First-principles data

Mg₂LiNaF₆ [Amm2]; HSE06@PBE; theoretical smallest direct gap: 9.434 eV
W₃Al [R3̄m]; MS2; theoretical band gap: 0.00 eV
Ta₂CS [R3̄m], -3.6% biaxial strain in the (10-10) plane, other dimensions held; DFT-PBEsol; mean distance to the nearest neighbour: 2.226 Å; shortest distance from C to its first shell of neighbours: 2.120 Å; longest distance from C to its first shell of neighbours: 2.152 Å
CdSnSeTe [P4mm]; DFT-PBEsol; formation energy: -0.35 eV/atom